zircon-type ZrSiO4, start: r²SCAN | G0W0 from r2SCAN | least direct gap by G0W0 from r2SCAN 7.59 eV | excess of the least direct gap over the band gap by G0W0 from r2SCAN 0.28 eV
Th3IrTe2(10-1) (space group C2/m) | r2SCAN | adsorption energy of whole H2O in r2SCAN -1.04 eV
CdSe(11-20) (space group P63mc) | HSE06, as a correction to r2SCAN+rVV10 | ionisation energy by HSE06 6.28 eV | electron affinity by HSE06 at the most stable face 4.74 eV; vs lab value: CdSe (phase not stated): ionisation energy 6.62 eV (photothreshold); CdSe (wurtzite, P63mc): electron affinity 4.95 eV (300 K)
TiW3 (space group Fm-3m), isolated Fe impurity | r2SCAN | heat of solution of Fe 0.29 eV | heat of solution of Fe at saturation 0.74 eV | change of volume by one atom of Fe -3.9 Å³
HfNb3Al2C2 (space group P3m1) | r2SCAN | bulk modulus 175 GPa
InGa2AlO6 (space group Cm) | HSE06 | calculated least direct gap 4.17 eV | density 5.67 g/cm³ | energy above competing phases 47 meV/atom
Ba2CuO2Br(0001) (space group R-3m) | r2SCAN | surface energy 0.46 J/m²
Sr3GaGe3 (space group C2/m) | r2SCAN+rVV10 | formation energy -0.65 eV per atom
Zn3TeS2 (space group Cc) | HSE06 | calculated band gap 2.58 eV
Sr23PtNb4O32 (space group Cm) | r2SCAN | shear modulus 51 GPa | Young's modulus 128 GPa
Tm2MoO6 (space group C2/c) | r2SCAN (on a learned potential's structures, which DFT didn't relax again where its forces were small, with any size correction from that potential's own relaxations) (remark: here with no correction for the supercell's size) | migration barrier for interstitial Cu along the easiest path 1.255 eV
Mg3AuGa3(20-1) (space group C2/m) | r2SCAN | work function 3.61 eV
Y3Sc2Ga3O12 garnet | r2SCAN+U ΔSCF, scaled to measurement | estimated energy of Ce³⁺'s lowest 4f-5d absorption 2.99 eV
Zr5O2N5 (space group C2/m), point defect V(N) (q = 0), N-rich limit | r2SCAN | formation energy 3.31 eV
ordered Hf0.5Ti0.5O2 (space group P-1), point defect S(i) | the study of a defect (r2SCAN, against HSE06's band edges) | defect's formation energy in mid-gap, under the growth that favours it 4.29 eV | interstitial's formation energy in mid-gap, from its element 4.29 eV
Sc6ReO12 (space group R-3) | r2SCAN (remark: the magnetic order is undecided) | largest atomic moment 0.44 μB | magnetisation 0.00 T | lead of parallel spins over the best other order 0.0 meV per magnetic atom